First-principles data

When an O atom (bonded to 1 In, 2 Ga and 1 Zn at 1.91 to 2.31 Å) in amorphous In-Ga-Zn-O (In:Ga:Zn = 2:1:1) (defect-free, quenched sample 1) is calculated with r²SCAN with semicore states (remark: such values missed their lab check; a learned potential made the glass), the C_Q(¹⁷O) is 2.61 MHz.
We ran r2SCAN on an O atom (bonded to 4 In at 2.15 to 2.35 Å) (the higher in coupling of 2 such) in amorphous In2O3 (a-In2O3) (defect-free, quenched sample 1) (remark: such values missed their lab check; a learned potential made the glass) and found that its C_Q(¹⁷O) is 3.64 MHz and its EFG tensor asymmetry is 0.21.
We ran r2SCAN on an O atom (bonded to 1 In and 3 Zn; 3.38 Å from the defect) at an O vacancy holding one H (charge +1; as H on metal; the missing O was bonded to 3 In; nearest metals In at 1.9 Å, In at 2.1 Å, In at 2.1 Å, Zn at 3.2 Å and Zn at 3.4 Å) in InGaZnO4 in a low-density amorphous state at 4.75 g/cm³ (remark: such values missed their lab check; a learned potential made the glass) and found that its C_Q(¹⁷O) is -1.07 MHz and its EFG tensor asymmetry is 0.73.
When an O atom (bonded to 3 Ga; 2.62 Å from the defect) at interstitial H (charge +1; as a hydroxyl; nearest metals Ga at 2.4 Å, Ga at 2.4 Å, Zn at 2.4 Å, Ga at 2.7 Å and Zn at 2.8 Å) in amorphous In-Ga-Zn oxide (In:Ga:Zn = 1:2:1) is calculated with r2SCAN (remark: such values missed their lab check; a learned potential made the glass), the C_Q(¹⁷O) is 4.44 MHz and the EFG tensor asymmetry is 0.58.
When an O atom (bonded to 2 In and 1 Ga; 3.32 Å from the defect) at an O vacancy (charge +2; the missing O was bonded to 4 In; nearest metals In at 2.1 Å, In at 2.2 Å, In at 2.5 Å, In at 2.7 Å and Ga at 3.7 Å) in amorphous ternary oxide containing indium and gallium in a mole ratio of 1 to 1 is calculated with r2SCAN (remark: such values missed their lab check; a learned potential made the glass), the C_Q(¹⁷O) is 4.59 MHz and the EFG tensor asymmetry is 0.34.
When an O atom (bonded to 4 Zn; 2.82 Å from the defect) at interstitial H (charge -1; as a hydroxyl; nearest metals Zn at 2.4 Å, Zn at 2.5 Å, Zn at 2.5 Å, Zn at 2.5 Å and Zn at 2.6 Å) in amorphous ternary oxide containing indium and zinc in a mole ratio of 1 to 5 is calculated with HSE06 on r²SCAN geometries (remark: such values missed their lab check; a learned potential made the glass; it may ionize in a larger cell; metals trap two of the electrons, and in HSE06 such forms are almost never as stable as charge +1; the sign means little, as η is near 1), the C_Q(¹⁷O) is 2.44 MHz.
When an O atom (bonded to 3 Ga; 3.17 Å from the defect) at an O vacancy (charge 0; the missing O was bonded to 4 Ga; nearest metals Ga at 1.5 Å, Ga at 1.8 Å, Ga at 2.3 Å, Ga at 2.3 Å and Ga at 3.4 Å) in amorphous Ga2O3 (a-Ga2O3) is calculated with r2SCAN (remark: such values missed their lab check; a learned potential made the glass), the C_Q(¹⁷O) is 4.40 MHz and the EFG tensor asymmetry is 0.39.
We ran r2SCAN on an O atom (bonded to 4 In at 2.06 to 2.44 Å) in amorphous In-Ga-Zn oxide (In:Ga:Zn = 5:1:6) (defect-free, quenched sample 2) (remark: such values missed their lab check; a learned potential made the glass) and found that its C_Q(¹⁷O) is -1.30 MHz and its EFG tensor asymmetry is 0.66.
When an O atom (bonded to 1 In and 2 Ga; 2.85 Å from the defect) at an O vacancy holding two H (charge 0; as two H on metals; the missing O was bonded to 1 In, 1 Ga and 2 Zn; nearest metals Zn at 1.9 Å, Ga at 1.9 Å, Zn at 2.2 Å, In at 2.8 Å and Ga at 3.4 Å) in amorphous In-Ga-Zn-O (In:Ga:Zn = 3:1:2) is calculated with r2SCAN (remark: such values missed their lab check; a learned potential made the glass), the C_Q(¹⁷O) is 6.17 MHz and the EFG tensor asymmetry is 0.53.
When an O atom (bonded to 3 Ga; 2.93 Å from the defect) at an O vacancy (charge 0; the missing O was bonded to 2 Ga and 2 Zn; nearest metals Ga at 1.4 Å, Ga at 1.6 Å, Zn at 2.1 Å, Zn at 2.6 Å and Ga at 3.4 Å) in amorphous ternary oxide containing gallium and zinc in a mole ratio of 2 to 1 is calculated with HSE06 on r²SCAN geometries (remark: such values missed their lab check; a learned potential made the glass), the C_Q(¹⁷O) is 5.99 MHz.
We ran r²SCAN with semicore states on an O atom (bonded to 1 Ga and 2 Zn at 1.85 to 1.94 Å) (the lower in coupling of 2 such) in amorphous In-Ga-Zn-O (In:Ga:Zn = 1:3:6) (defect-free, quenched sample 3) (remark: such values missed their lab check; a learned potential made the glass) and found that its C_Q(¹⁷O) is 5.25 MHz.
We ran LAK on r²SCAN geometries on an O atom (bonded to 4 In; 2.69 Å from the defect) at interstitial H (charge -1; as H on metal; nearest metals In at 1.8 Å, In at 2.7 Å, In at 2.7 Å, In at 3.1 Å and In at 3.1 Å) in amorphous In-Ga-Zn-O (In:Ga:Zn = 10:1:1) (remark: such values missed their lab check; a learned potential made the glass; usually not the lowest form at this charge) and found that its C_Q(¹⁷O) is 1.93 MHz.
We ran r2SCAN on an O atom (bonded to 1 In, 2 Ga and 1 Zn; 3.67 Å from the defect) at an O vacancy (charge +2; the missing O was bonded to 2 In, 1 Ga and 1 Zn; nearest metals In at 2.1 Å, Ga at 2.2 Å, Zn at 2.5 Å, Zn at 3.6 Å and In at 3.6 Å) in amorphous In-Ga-Zn-O (In:Ga:Zn = 1:3:2) (remark: such values missed their lab check; a learned potential made the glass) and found that its C_Q(¹⁷O) is 2.55 MHz and its EFG tensor asymmetry is 0.74.
When an O atom (bonded to 2 In and 1 Zn at 1.93 to 2.18 Å) in amorphous In-Ga-Zn-O (In:Ga:Zn = 2:2:1) (defect-free, quenched sample 7) is calculated with LAK on r²SCAN geometries (remark: such values missed their lab check; a learned potential made the glass), the C_Q(¹⁷O) is 3.89 MHz.
When an O atom (bonded to 3 In and 1 Zn; 2.99 Å from the defect) at interstitial H (charge -1; as a hydroxyl; nearest metals Zn at 2.5 Å, Zn at 2.6 Å, In at 2.7 Å, In at 2.9 Å and Zn at 2.9 Å) in amorphous In-Ga-Zn-O (In:Ga:Zn = 2:1:3) is calculated with r2SCAN (remark: such values missed their lab check; a learned potential made the glass; it may ionize in a larger cell; metals trap two of the electrons, and in HSE06 such forms are almost never as stable as charge +1), the C_Q(¹⁷O) is -2.45 MHz and the EFG tensor asymmetry is 0.77.
When an O atom (bonded to 3 In and 1 Zn; 3.27 Å from the defect) at interstitial H (charge -1; as a hydroxyl; nearest metals In at 2.6 Å, Zn at 2.6 Å, In at 2.6 Å, Zn at 2.7 Å and In at 2.9 Å) in amorphous ternary oxide containing indium and zinc in a mole ratio of 1 to 1 is calculated with r2SCAN (remark: such values missed their lab check; a learned potential made the glass; it may ionize in a larger cell; metals trap two of the electrons, and in HSE06 such forms are almost never as stable as charge +1), the C_Q(¹⁷O) is -1.68 MHz and the EFG tensor asymmetry is 0.70.